MnRu [Amm2] by DFT (LDA) => computed E_g 0.0 eV
NbMoSe3Te, nanosheet by DFT (PBEsol) (remark: doubtful) => electron work function 5.5 eV